Simulation summary

tetragonal B3As2Sb (#119), (001) biaxial strain, ε = +1% / HSE06 hybrid DFT / calculated minimum vertical band gap 1.491 eV
trigonal Mg2CdZn3Te6 (#156), (0001) biaxial strain, ε = +2.4% / PET-OMat-S (machine-learned potential) / ΔE vs. the undeformed cell 8.162 meV/atom / average in-plane stress (σ_xx + σ_yy)/2 (tensile > 0) 1.632 GPa
hexagonal Ti6LiAs2 (#189) / HSE06 hybrid DFT / formation enthalpy -0.47 eV/atom
tetragonal CaLa2SnN (#123) / LDA+SOC (remark: doubtful: it includes the strain energy of another functional's geometry) / formation enthalpy -1.14 eV/atom